| Formula | Symmetry | System | Method | Result |
|---|---|---|---|---|
| Bi2Te3 | - | 2D sheet | hybrid DFT (HSE06) | ionization potential 5.89 eV |
| Ga2TeSe | P-6m2 | - | r2SCAN+D3(BJ) | Voigt–Reuss–Hill shear modulus 18.25 GPa; VRH Young's modulus 44.96 GPa; C11 90.12 GPa; C12 23.45 GPa; C13 9.37 GPa; C33 28.99 GPa |
| SnSi5 | No. 156 | Bi substituting for Sn, 1-in-4 replacement | MACE-MPA-0 (machine-learned potential) | ΔE_sub 0.78 eV |
| YGa2ScN4 | No. 111 | - | DFT (PBE) | computed E_g 1.32 eV |